First-principles data

We ran HSE06 (relaxed in HSE06) on interstitial O in amorphous In-Zn oxide (In:Zn = 1:3) (at a site where it rests at charge 0 as a peroxide ion, with O bonded to Zn at 1.94 Å, Zn at 2.08 Å, Zn at 2.15 Å, and O bonded to Zn at 1.99 Å, Zn at 2.14 Å, Zn at 2.29 Å) (remark: a learned potential made the glass; not checked against measurements, and a related check on crystals missed; one site in one model; includes a lasting rearrangement of the glass; a lower form of another sort isn't counted) and found that its U_eff is -1.42 eV.
When gallium occupying an arsenic lattice site near the interface of Al2O3 on As-terminated GaAs(001) (1.5 Å into the GaAs from interface 2, the lower As-terminated (001) face of GaAs against Al2O3, at a site bonded to 1 Al + 1 As + 2 Ga) is calculated with HSE06 (remark: one site in one model; includes a wider rearrangement of the stack; this method missed its lab check), the defect effective U parameter centered on charge state -1 is 0.18 eV.
We ran r²SCAN on an In vacancy near the interface of Al2O3 on cation-terminated In0.5Ga0.5As(001) (3.3 Å into the In0.5Ga0.5As from interface 2, the lower cation-terminated (001) face of In0.5Ga0.5As against Al2O3, at a site bonded to 4 As) (remark: one site in one model; includes a wider rearrangement of the stack; the defect moves or rebonds away from this site; the same calculation in HSE06 missed its lab check) and found that its defect effective U parameter centered on charge state -1 is 1.90 eV.
When interstitial O in amorphous In-Ga-Zn oxide (In:Ga:Zn = 1:1:2) (at a site where it rests at charge 0 as a peroxide ion, with O bonded to Ga at 1.93 Å, Zn at 2.04 Å, and O bonded to Ga at 1.89 Å, Zn at 1.97 Å) is calculated with DD-PBE0 (remark: a learned potential made the glass; not checked against measurements, and a related check on crystals missed; a single hole may be bound too weakly; one site in one model; includes a lasting rearrangement of the glass), the U_eff is -0.58 eV.
We ran TASK on C interstitial near the polar-face interfaces of SiO2 on 4H-SiC, model 3 (3.6 Å into the 4H-SiC from interface 2, the C face, (000-1), of 4H-SiC against SiO2, bonded to 1 C + 3 Si at charge +2, bonded to 1 C + 3 Si at charge -2) (remark: one site in one model; the same calculation in HSE06 missed its lab check) and found that its defect effective U parameter centered on charge state +1 is 0.65 eV.
When O interstitial near the amorphous HfO2/amorphous In2O3 interface (at a depth of 5.0 Å in amorphous In2O3 from interface 2, bonded to 2 In + 1 O for q = +2 and to 3 In for q = -2) is calculated with HSE06 (remark: one site in one model; includes a wider rearrangement of the stack; the defect moves or rebonds away from this site; not converged with the cell's size; this method missed its lab check), the defect effective U parameter centered on charge state -1 is -1.06 eV.
We ran HISS on near-interface In_P in the pseudomorphic In0.5Ga0.5As/InP(001) heterostructure (interface 1, 8.1 Å into InP, 4×In coordination) (remark: one site in one model; not converged with the cell's size; the same calculation in HSE06 missed its lab check) and found that its defect effective U parameter centered on charge state +1 is 0.48 eV.
When a C vacancy near the interface of Al2O3 on the (0001) face of 4H-SiC (within the 4H-SiC layer, 1.4 Å from its Si-polar (0001) face adjoining Al2O3 at interface 1, site bonded to 4 Si) is calculated with r²SCAN (remark: one site in one model; the defect moves or rebonds away from this site; not converged with the cell's size; the same calculation in HSE06 missed its lab check), the defect effective U parameter centered on charge state +3 is 0.01 eV and the defect effective U parameter centered on charge state +2 is 1.82 eV.
When a Ge vacancy near the interface of HfO2/SiO2 on Si0.5Ge0.5(001) pseudomorphically strained to Si (1.7 Å into the Si0.5Ge0.5 from interface 1, the upper (001) face of Si0.5Ge0.5 against SiO2, site bonded to 4 Si) is calculated with TASK (remark: one site in one model; a nearby site is lower; a lower state of another sort isn't counted; includes a wider rearrangement of the stack; not converged with the cell's size; the same calculation in HSE06 missed its lab check), the defect effective U parameter centered on charge state -1 is 0.56 eV.
We ran HSE06 on a near-interface V_Ga for SiO2 on polar-face Al0.25Ga0.75N (site 5.8 Å inside Al0.25Ga0.75N from interface 1, where the metal face (0001) of Al0.25Ga0.75N meets SiO2, with 4 N nearest neighbours) (remark: one site in one model; not converged with the cell's size; an unsure charge correction; this method missed its lab check) and found that its defect effective U parameter centered on charge state -2 is 0.45 eV.
When a Si vacancy near the interface of Si4O5N2 on Si(001) (1.0 Å into the Si from interface 1, at a site bonded to 1 O + 3 Si) is calculated with r²SCAN (remark: one site in one model; a nearby site is lower; a lower state of another sort isn't counted; not converged with the cell's size; the same calculation in HSE06 missed its lab check), the defect effective U parameter centered on charge state -1 is 0.12 eV.
When a Ga vacancy near the interface of pseudomorphic Al0.25Ga0.75N on GaN(0001) (4.2 Å into the Al0.25Ga0.75N from interface 1, the Ga face, (0001), of GaN against Al0.25Ga0.75N, at a site bonded to 4 N) is calculated with HSE06 (remark: one site in one model; this method missed its lab check), the defect effective U parameter centered on charge state -1 is 0.36 eV and the defect effective U parameter centered on charge state -2 is 0.41 eV.